DFT results

BEEF-vdW run on sulvanite-type Cu3VTe4, Ti_V, 1-in-4 replacement finished: substitution energy E_sub = -0.84 eV
PET-MAD-S 1.6 (machine-learned potential) run on Hf3ZrSe3Te5 in P3m1, trigonal, I_Te (site 1 of 5), 1-in-20 replacement (remark: doubtful: it includes the strain energy of another functional's geometry) finished: substitution energy E_sub = -0.41 eV
MACE-MPA-0 (machine-learned potential) run on Au7AgIn2Sn2 in C2/m, monoclinic, Ge_Sn, 1-in-4 replacement finished: substitution energy E_sub = 0.63 eV
HSE06 run on Ga4NP2Sb in Pmm2, orthorhombic, Se_Sb, 1-in-4 replacement finished: substitution energy E_sub = -1.15 eV
MACE-MPA-0 (machine-learned potential) run on Zn2SiO4-V in Imma, orthorhombic, Se_O (site 1 of 4), 1-in-16 replacement finished: substitution energy E_sub = 5.94 eV
r²SCAN run on Ag2Cu2TiS4 in I-42m, tetragonal, Sc_Ti, 1-in-4 replacement finished: substitution energy E_sub = 0.46 eV
r2SCAN-L run on Ga4Al2N3P3 in P2, monoclinic, Si_Al (site 1 of 2), 1-in-8 replacement (remark: doubtful: it includes the strain energy of another functional's geometry) finished: substitution energy E_sub = 1.18 eV
PBEsol run on PdSn4 in C2/m, monoclinic, Pt_Pd, 1-in-6 replacement finished: substitution energy E_sub = -0.16 eV
r²SCAN run on Pd20Te7 in R-3, Mo substituting for Pd (site 1 of 4), 1 in 20 finished: substitution energy E_sub = 1.69 eV
GAM run on K2NaCuF6 in Fm-3m, cubic, Au_Cu, 1-in-4 replacement (remark: doubtful: it includes the strain energy of another functional's geometry) finished: substitution energy E_sub = 1.78 eV
r²SCAN run on In5AlAs4Sb2 in P3m1, Zn substituting for In (site 2 of 5), 1 in 15 finished: substitution energy E_sub = 0.51 eV
HSE06 run on TaSi2 in P3112, W substituting for Si, 1 in 18 finished: substitution energy E_sub = 2.77 eV
PBEsol run on Mg4Ag3Ga in P4/mmm, Sn substituting for Mg (8-fold site), 1 in 16 (remark: doubtful) finished: substitution energy E_sub = 0.53 eV
HSE06 run on KNbO3 in Amm2, Re substituting for Nb, 1 in 6 (remark: doubtful: it includes the strain energy of another functional's geometry) finished: substitution energy E_sub = 5.72 eV
SOGGA run on Hf6PdAs2 in P31m, trigonal, Y_Hf (4-fold site), 1-in-18 replacement finished: substitution energy E_sub = 0.62 eV
HSE06 run on Cs2AgAuCl2Br4 in I4/mmm, tetragonal, S_Cl, 1-in-8 replacement (remark: doubtful: it includes the strain energy of another functional's geometry) finished: substitution energy E_sub = 2.96 eV
r²SCAN run on L12 TiPt3 in Pm-3m, cubic, Li_Pt, 1-in-24 replacement finished: substitution energy E_sub = 0.45 eV
r²SCAN run on α-Ti2O3, In_Ti, 1-in-16 replacement finished: substitution energy E_sub = 4.44 eV
HSE06 run on Sr2SnO4 in Cmce, orthorhombic, Cd_Sr, 1-in-8 replacement finished: substitution energy E_sub = 4.30 eV
optB88-vdW run on SrCaSn2Te4 in P2/m, monoclinic, Ga_Sn (site 1 of 2), 1-in-8 replacement (remark: doubtful: it includes the strain energy of another functional's geometry) finished: substitution energy E_sub = 0.67 eV
MACE-MPA-0 (machine-learned potential) run on Zr3GeO8 in I-42m, tetragonal, Ti_Zr (4-fold site), 1-in-6 replacement finished: substitution energy E_sub = 1.23 eV
mBEEF run on Mg2ScTi3S8 in R-3m, rhombohedral, As_S (next to 1 Mg and 3 Ti), 1-in-16 replacement (remark: doubtful: it includes the strain energy of another functional's geometry) finished: substitution energy E_sub = 1.55 eV
PBEsol run on Mg3RhAg in C2/c, monoclinic, In_Mg (next to 2 Ag, 9 Mg and 3 Rh), 1-in-18 replacement finished: substitution energy E_sub = -0.10 eV
r²SCAN run on Sc6GaN7 in C2/m, monoclinic, S_N (site 4 of 4), 1-in-21 replacement finished: substitution energy E_sub = 1.35 eV
r²SCAN run on Al8P2As3Sb3 in Cm, monoclinic, Te_Sb (site 1 of 3), 1-in-12 replacement (remark: doubtful) finished: substitution energy E_sub = 0.33 eV
HSE06 run on CaScBi2 in R-3m, rhombohedral, Sn_Bi, 1-in-14 replacement finished: substitution energy E_sub = 0.00 eV
AM05 run on antiperovskite Ti3AlC, Sc_Ti, 1-in-24 replacement (remark: doubtful: it includes the strain energy of another functional's geometry) finished: substitution energy E_sub = 0.32 eV
PBEsol run on Pb4SnSe2Te3 in Fmm2, orthorhombic, Bi_Pb (site 3 of 4), 1-in-12 replacement (remark: doubtful) finished: substitution energy E_sub = 0.92 eV
PET-OMat-S (machine-learned potential) run on Zr3VN4 in R-3m, rhombohedral, Ti_V, 1-in-4 replacement finished: substitution energy E_sub = -1.54 eV
SevenNet-0 (machine-learned potential) run on Mo4SSe2Te5 in Cm, monoclinic, N_Se (site 2 of 2), 1-in-4 replacement (remark: doubtful: it includes the strain energy of another functional's geometry) finished: substitution energy E_sub = 1.45 eV
LDA run on SrIrRh2Ga4 in R-3m, Ba substituting for Sr, 1 in 4 (remark: doubtful: it includes the strain energy of another functional's geometry) finished: substitution energy E_sub = 0.23 eV
SOGGA11 run on Ta2Pt3S2Se8 in P-1, Nb substituting for Ta, 1 in 4 (remark: doubtful: it includes the strain energy of another functional's geometry) finished: substitution energy E_sub = -0.10 eV